{"compound": "BN", "space_group": "F-43m", "system": "Be on B's site next to C on B's site, charge 0, atom: Be with 4 N at 1.64 to 1.68 Å, part of the defect", "method": "PBEsol ΔSCF on r2SCAN geometries", "remark": "such values missed their lab check, which had only other elements", "Be 1s XPS chemical shift vs. Be on the B site (q = -1) [eV]": 0.79}
{"compound": "β-Ga2O3", "system": "Be_Ga–C_O pair, charge +3, on the Ga site with 6 O at 1.94 to 2.07 Å and the O site with 4 Ga at 1.87 to 2.07 Å, atom: Be with 4 O at 1.56 to 1.82 Å and 2 Ga at 2.53 Å, part of the defect", "method": "PBEsol ΔSCF on r2SCAN geometries", "remark": "such values missed their lab check, which had only other elements", "Be 1s XPS chemical shift vs. Be on the Ga site (q = -1) [eV]": 2.06}